{"compound": "bare (110) face of tungsten", "system": "reaction Hf(NMe2)4 → C8H23HfN4* + H* (by C-H scission; Hf(NMe2)4 = tetrakis(dimethylamido)hafnium) at a full inhibitor layer of 1,2-ethanedithiol (bound by ethanedithiol → C2H4* + 2 S* + H2; 2.0 per nm²), 1.48 nm² supercell", "method": "r²SCAN+rVV10", "remark": "the inhibitors move aside, over an unknown barrier", "partial charge of the reacting W atom at the transition state from Bader analysis [e]": 0.24, "partial charge of the reacting C atom at the transition state from Bader analysis [e]": 0.68, "partial charge of the reacting H atom at the transition state from Bader analysis [e]": -0.33}